DFT results

When gaseous NbCl5(NCMe) (name: (acetonitrile)pentachloroniobium) is calculated with ωB97X-D3(BJ), the largest Cl–Nb–N bond angle is 180 °.